Simulation summary

compound; case; theory; remark; result
(101)-oriented alpha-cristobalite SiO₂ with a silanol number of 4.9 OH/nm2 (all single silanols); "reaction O-GaCl2* + H2O → O-GaCl(OH)* + HCl (co-reactant's ligand exchange; following O-H* + GaCl3 → O-GaCl2* + HCl; the grafted Ga is bonded to one O and one OH of the surface), 1.63 nm² cell"; HSE06-D3(BJ)//r2SCAN+rVV10; -; "calculated energy gap of the unreacted thin slab including surface states 7.23 eV; energy of the slab's highest occupied state with respect to vacuum prior to reaction -9.18 eV; vacuum-referenced LUMO level of the slab prior to the reaction -1.95 eV; calculated gap between the highest occupied and lowest unoccupied levels of the thin slab at the transition state (surface states included) 5.79 eV; calculated E_LUMO − E_HOMO of the thin slab after the step (surface states counted, any volatile product removed) 7.21 eV; vacuum-aligned highest occupied eigenvalue of the slab in the final state without any gas-phase product -8.88 eV"
Si(100)-(2×1):OH,H (1 OH + 1 H per dimer, all OH on one side of the row); reaction O-H* + Ta(NMe2)5 → O-Ta(NMe2)4* + HNMe2 (first ligand exchange), 1.18 nm² cell; HSE06-D3(BJ)//r2SCAN+rVV10; its k-points omit Γ, so the gap may be too wide; "calculated energy gap of the unreacted thin slab including surface states 1.99 eV; energy of the slab's highest occupied state with respect to vacuum prior to reaction -5.25 eV; vacuum-referenced LUMO level of the slab prior to the reaction -3.26 eV; calculated gap between the highest occupied and lowest unoccupied levels of the thin slab at the transition state (surface states included) 1.99 eV; calculated E_LUMO − E_HOMO of the thin slab after the step (surface states counted, any volatile product removed) 1.99 eV; vacuum-aligned highest occupied eigenvalue of the slab in the final state without any gas-phase product -4.69 eV"
β-Si3N4(0001) with 6.0 Cl and 6.0 NH per nm²; etch step (*N)2(*NH)SiCl + HF(g) + H2O(g) → (*N)2SiClF + *NH2 + H2O(g) (HF breaking the Si-N back bond (to *NH), with H2O as the proton's relay), 1.50 nm² cell; HSE06-D3(BJ)//r2SCAN+rVV10; "one edge is a state of the slab's back; the path runs on past a lower adduct"; "calculated post-step slab gap (thin slab, incl. surface states, free of gaseous products) 4.97 eV; vacuum-aligned highest occupied level of the product slab, free of gaseous products -7.20 eV; position of the slab's lowest empty electronic level after the step and loss of any gaseous product (vacuum level set to zero) -2.23 eV"
H-terminated Ge(111) (one H per surface Ge atom); etch step (*Ge)GeHCl2 → *GeH + GeCl2(g) (GeCl2 leaving), 1.25 nm² cell; r2SCAN+rVV10; its k-points omit Γ, so the gap may be too wide; "calculated E_gap (thin slab, incl. surface states, before reaction) 1.49 eV; calculated gap between the highest occupied and lowest unoccupied levels of the thin slab at the TS, including surface states 1.15 eV; calculated post-step slab gap (thin slab, incl. surface states, free of gaseous products) 1.49 eV"